V2AsP (space group #38) by PET-OMat-S (machine-learned potential) → formation energy referenced to the P63/mmc phases of VP and VAs 6.962 meV per atom